Calculated properties

Compound & Space group & Functional & Shear modulus [GPa] & E [GPa] \\
\hline
Ca2ZnN2 & I4/mmm & DFT-r2SCAN & 49 & 124 \\